Simulation summary

DFT-r2SCAN predicts that Y2Mn2B7C (space group Pmc2_1, orthorhombic) has a calculated density of 5.43 g/cc, a cohesive energy Ec of 6.05 eV/atom and a density of states at the Fermi level of 0.272 per eV per atom.
DFT-r2SCAN gives Sc2N (space group I4/m, tetragonal) a calculated density of 3.33 g/cc, an energy relative to competing phases of 231 meV/atom, a cohesive energy Ec of 5.52 eV/atom and a density of states at the Fermi level of 0.26 per eV per atom.